monoclinic In₂Ga₃Al₃N₈ (space group Pm), Pm order with 67% unlike pairs by PET-OMat-S (machine-learned potential) => total energy minus that of the Pm configuration in which 60% of pairs are unlike -0.692 meV per atom